Compound & Symmetry & System & Method & Remark & Result \\
\hline
Cr1 Mo1 N2 & P3m1 & [11$\bar{2}$0]–[0001] shear strain: +2.25% & GGA-PBE & doubtful & average nearest-neighbor distance 2.066 Å; min. N–1NN distance 2.021 Å; maximum distance from N to its first-shell neighbors 2.233 Å \\
Mg2Cd3O5 & Imm2 & on the lattice of Mg2Zn3O5 & r²SCAN & - & average nearest-neighbor distance 1.921 Å; average Cd-site bond length (4 nearest neighbors) 2.080 Å \\